{"formula": "metathesis reaction Mo(CH₃)₂Cl₂ + Al(CH₃)₃ → Mo(CH₃)₃Cl + Al(CH₃)₂Cl in the gas phase", "xc": "ωB97X-D3(BJ)", "Mo-C distance (new bond in the first product) [Å]": 2.08, "Mo-C Mayer bond order (new bond in the first product)": 1.08, "Hirshfeld charge on the Mo in the first product [e]": 0.65, "Al-Cl distance (new bond in the second product) [Å]": 2.11, "Al-Cl Mayer bond order (new bond in the second product)": 1.14, "Hirshfeld charge on the Al in the second product [e]": 0.58}
{"formula": "Ir (iridium)", "sg": "Fm3̄m", "case": "(111) cleavage with V replacing Ir atoms at the fracture plane, V coverage 3.91 atoms nm⁻² or 1 per 4 primitive 1×1 cells, no net cell charge, cleavage through a 2.22 Å interlayer gap", "xc": "PBEsol on rescaled r²SCAN geometries", "remark": "not checked against measurements; may be of another magnetic state", "relaxed work of separation (both faces together) [J/m²]": 5.67}